When CdMnSe2 in Cm (+0.75% uniaxial strain along [001]) is calculated with DFT-PBEsol, the maximum first-shell bond length around cadmium is 2.641 Å and the mean transverse normal strain is -0.278 %.
When CdMnTe₂ in Cm, no. 8 ((001)-plane biaxial strain: +0.75%) is calculated with DFT-PBEsol, the maximum first-shell bond length around cadmium is 2.816 Å and the εzz (z normal to the (001) plane) is -0.717 %.